transition-state theory on rev-vdW-DF2//r²SCAN+rVV10 (no better than guessing on published processes) predicts that the initial uptake of (2,4-dimethylpentadienyl)(ethylcyclopentadienyl)ruthenium after the inhibitor 3-hexyne (100 Pa; a layer with a one-molecule gap in each cell wherever it stays) on bare Ru(0001) as against amorphous SiO2 with 4.1 × 10¹⁴ OH/cm² (partial pressure of the precursor: 10 Pa) (remark: this method missed its lab check on sticking probabilities; first steps on ideal surfaces, not a film's selectivity; one patch of a glass that a learned potential made; the slab has a lower form; this approach missed its lab check on selectivity; uptake on Ru(0001) is rough; uptake on SiO2 is rough) has a log10 of the uptake rate on Ru(0001) over that on SiO2 (250 °C) of -4.7 and a log10 of the uptake rate on Ru(0001) over that on SiO2 (350 °C) of -4.9.